Calculations on trigonal Al$_2$GaB$_3$N$_6$ (P3m1, No. 156) (+3% shear strain between [11-20] and [1-100]) with PBEsol (remark: without LO-TO splitting) yield a highest-frequency Γ mode without LO–TO splitting of 1207 cm-1.